Calculations on Cd4 Sn1 Te5 (R3m) (on the lattice of Cd4ZnTe5) with r2SCANh+SOC yield a calculated band gap of 1.25 eV.
With SevenNet-0 (machine-learned potential), we obtain for Ni1 Pb2 Pt1 (P3̄m1) a volume of 21.3 Å³ per atom.
Calculations on As1 Ga1 In2 P2 (C2) with PET-OMAD-S+D3(BJ) (machine-learned potential) yield a longitudinal speed of sound in a polycrystal of 4.673 km/s, a transverse speed of sound in a polycrystal of 2.486 km/s and an elastic Debye temperature of 288.0 K.
With HSE06 hybrid DFT, we obtain for YNaSTe (Cmmm) a calculated band gap of 1.89 eV.
With DFT (PBEsol), we obtain for Cu1 Ni1 V6 (Pm3̄) a volume of 12.4 Å³ per atom.
Calculations on Se5 Sn7 Te2 (R3̄m) with SevenNet-0 (machine-learned potential) yield a volume of 29.1 Å³ per atom.
With TM, we obtain for Hf2 Mo1 N1 (Immm) (remark: doubtful: it includes the strain energy of another functional's geometry) a formation energy of -0.68 eV per atom.
With r2SCAN meta-GGA, we obtain for Ca1 Sn1 Zn1 (F4̄3m) (remark: doubtful) an electron-phonon coupling constant λ of 0.111 and an electrons' mean free path at 300 K of 21.92 nm.
Calculations on Mo2 O6 Ti1 V1 (R3) (+3.6% biaxial strain in the (0001) plane, other dimensions held) with PET-OMat-S (machine-learned potential) yield an energy relative to the unstrained cell of 34.53 meV/atom and a mean in-plane stress, positive in tension of 11.99 GPa.
With r2SCAN meta-GGA, we obtain for In3Ga2N5 (I-4m2) a hole mass (harmonic mean over directions) of 0.145 m_e.
Calculations on La1 O8 V2 Y1 (I4̄) (-2% biaxial strain in the (100) plane) with r2SCAN meta-GGA yield a static dielectric constant of 16.5.
Calculations on HfSn2S5Se (Cm) (-4.5% uniaxial strain along [001], other dimensions held) with r2SCAN+D3(BJ) yield a mean distance to the nearest neighbour of 2.543 Å, a shortest distance from S to its first shell of neighbours of 2.516 Å and a longest distance from S to its first shell of neighbours of 2.584 Å.
With RS-DDH, we obtain for Ca1 O8 P2 Zr1 (C2/m) a calculated band gap of 7.11 eV.
With rSCAN, we obtain for Ca1 Cu4 Pd1 (F4̄3m) (on the lattice of CaPdAg4) a calculated band gap of 0.00 eV.
With r2SCAN meta-GGA, we obtain for Ba6MgZnS8 (R32) a mean electron effective mass of 0.90 electron masses.
Calculations on Mg1 Rh3 Ti2 (P4/mmm) with DFT (PBEsol) yield a lowest optical phonon at the zone centre (negative if imaginary) of 102.2 cm⁻¹, a resistivity from phonons at 300 K (in the basal plane) of 34.27 μΩ cm, a resistivity from phonons at 300 K (along c) of 111.4 μΩ cm, an electron-phonon coupling constant λ of 0.562 and an electrons' mean free path at 300 K of 6.258 nm.
With DFT-LDA, we obtain for C1 Ge2 Sn1 (Pmm2) a density of states within about 0.4 eV of the Fermi level of 0.237 states/eV per atom.
With mBEEF, we obtain for Al2 As1 In2 P3 (P4̄m2) (+1.5% uniaxial strain along [110]) an energy relative to the unstrained cell of 1.242 meV/atom and a uniaxial stress, positive in tension of 1.208 GPa.
Calculations on ScPd2Zn2 (P-3m1) with r2SCAN meta-GGA yield a density of 7.423 g/cm³, a mean distance to the nearest neighbour of 2.527 Å, a lattice constant a of 4.444 Å, a lattice constant c of 5.083 Å and a mean distance from the Zn site to its 11 nearest neighbours of 2.875 Å.
Calculations on CrFe4Pt (F-43m) with r2SCAN meta-GGA yield a lowest optical phonon at the zone centre (negative if imaginary) of 117.2 cm⁻¹.
Calculations on La2 P4 Sc1 Zr1 (P2/m) with r2SCAN meta-GGA yield a volume of 22.7 Å³ per atom.
With r2SCAN meta-GGA, we obtain for CaB2SnO6 (R-3c) a formation energy of -2.62 eV per atom.
With DFT (PBEsol), we obtain for Li1 S1 Sc1 Se1 (R3m) (remark: without LO-TO splitting) a highest zone-center phonon frequency of 433 cm⁻¹.
With GLLB-SC, we obtain for strontium nitride (R3̄c) a calculated smallest direct gap of 1.750 eV.